First-principles data

formula	space group	system	theory	result
HfAuAl	P31m	neutral He(i), 27-atom cell	vdW-DF-cx	density of states within about 0.4 eV of the Fermi level 0.432 states/eV per atom
Ti8PdNi3	P4/mmm	-	DFT (r2SCAN)	density of states within about 0.4 eV of the Fermi level 0.789 states/eV per atom
PdAl3	P21/m	Si(Al) (3-fold site), 1 in 36	vdW-DF2	density of states within about 0.4 eV of the Fermi level 0.286 states/eV per atom
Ce3InC	R-3m	Ge(In), 1 in 7	DFT-PBEsol	density of states within about 0.4 eV of the Fermi level 2.916 states/eV per atom; spin polarisation near the Fermi level 31.49 %; net spin moment of the cell 10.21 μB; largest spin moment on one atom 0.387 μB